DFT results

formula  case  theory  remark  result
antiparallel bilayer of H-WTe2 on H-MoTe2 midway between AbA BaB and AbA CbC stacking  stacking written from the bottom layer up, anion sites capitalized, lattice mismatch fully accommodated by strain  r2SCAN+rVV10  not checked against measurements  energy relative to AbA BaB stacking 35.28 meV per unit cell; vertical distance between the nearest atomic planes of adjacent layers 3.738 Å; electrostatic potential of the top vacuum region relative to the bottom one 31.9 mV
bilayer of MoSSe (Se-Mo-S from the bottom) on MoSSe (S-Mo-Se from the bottom) midway between AbA BaB and AbA CbC stacking  stacking order: bottom → top, anions: uppercase  optB86b-vdW  not checked against measurements; sensitive to the choice of valence shells  energy relative to AbA BaB stacking 25.81 meV per unit cell; vertical distance between the nearest atomic planes of adjacent layers 3.369 Å
bilayer of WSSe (S-W-Se from the bottom) on WSSe (Se-W-S from the bottom) in AbA AcA stacking  stacking order: bottom → top, anions: uppercase  rev-vdW-DF2  not checked against measurements; sensitive to the choice of valence shells  energy relative to AbA BaB stacking 70.61 meV per unit cell; vertical distance between the nearest atomic planes of adjacent layers 3.600 Å
antiparallel bilayer of WS2 in AbA CbC stacking  stacking order: bottom → top, anions: uppercase  optB86b-vdW  not checked against measurements; sensitive to the choice of valence shells  energy relative to AbA BaB stacking 17.72 meV per unit cell; vertical distance between the nearest atomic planes of adjacent layers 3.152 Å
antiparallel bilayer of WSe2 in AbA CbC stacking  stacking order: bottom → top, anions: uppercase  LDA  not checked against measurements  energy relative to AbA BaB stacking 37.46 meV per unit cell; vertical distance between the nearest atomic planes of adjacent layers 3.235 Å; interlayer shear phonon frequency with the layers treated as rigid 9.1 1/cm; interlayer breathing mode frequency in the rigid-layer approximation 21.4 1/cm
a bilayer of MoSSe (Se-Mo-S from the bottom) on WSe2 in AbA CbC stacking  sites lettered from the bottom, anions in capitals, strained to a common lattice  HSE06-D3(BJ) on r2SCAN+rVV10 geometries  not checked against measurements; sensitive to the layer spacing, which this method didn't relax  energy relative to AbA BaB stacking 37.38 meV per unit cell
bilayer H-WSTe (top, S-W-Te upward)/MoSe$_2$ (bottom) with stacking order AbA CbC  stacking written from the bottom layer up, anion sites capitalized, lattice mismatch fully accommodated by strain  LDA  not checked against measurements  energy relative to AbA BaB stacking 17.74 meV per unit cell; vertical distance between the nearest atomic planes of adjacent layers 2.979 Å; electrostatic potential of the top vacuum region relative to the bottom one 1309.6 mV; interlayer shear phonon frequency with the layers treated as rigid 15.1 1/cm; interlayer breathing mode frequency in the rigid-layer approximation 25.0 1/cm
a bilayer of H-WSTe (Te-W-S from the bottom) on WSe2 midway between AbA BaB and AbA CbC stacking  sites lettered from the bottom, anions in capitals, strained to a common lattice  optB86b-vdW  not checked against measurements; sensitive to the choice of valence shells  energy relative to AbA BaB stacking 33.67 meV per unit cell; vertical distance between the nearest atomic planes of adjacent layers 3.525 Å
bilayer of H-MoSTe (S-Mo-Te from the bottom) on MoSe2 with its upper layer shifted 1/6 of the cell's long diagonal from AbA AcA stacking  sites lettered from the bottom, anions in capitals, strained to a common lattice, AbA BaB is at 1/3  r2SCAN+rVV10  not checked against measurements  energy relative to AbA BaB stacking 46.41 meV per unit cell; vertical distance between the nearest atomic planes of adjacent layers 3.483 Å; electrostatic potential of the top vacuum region relative to the bottom one 1451.5 mV
bilayer of WSSe (Se-W-S from the bottom) on MoSSe (Se-Mo-S from the bottom) with its upper layer shifted 5/12 of the cell's long diagonal from AbA AcA stacking  sites lettered from the bottom, anions in capitals, strained to a common lattice, AbA BaB is at 1/3  r2SCAN+rVV10  not checked against measurements  energy relative to AbA BaB stacking 9.96 meV per unit cell; vertical distance between the nearest atomic planes of adjacent layers 3.248 Å; electrostatic potential of the top vacuum region relative to the bottom one -1349.2 mV
antiparallel bilayer of MoS2 with its upper layer shifted 5/12 of the cell's long diagonal from AbA AcA stacking  sites lettered from the bottom, anions in capitals, AbA BaB is at 1/3  r2SCAN+rVV10  not checked against measurements  energy relative to AbA BaB stacking 9.26 meV per unit cell; vertical distance between the nearest atomic planes of adjacent layers 3.174 Å
bilayer of MoSSe (Se-Mo-S from the bottom) on MoSe2 midway between AbA BaB and AbA CbC stacking  stacking written from the bottom layer up, anion sites capitalized, lattice mismatch fully accommodated by strain  RPA@PBEsol on r2SCAN+rVV10 geometries  not checked against measurements; sensitive to the layer spacing, which this method didn't relax  energy relative to AbA BaB stacking 24.71 meV per unit cell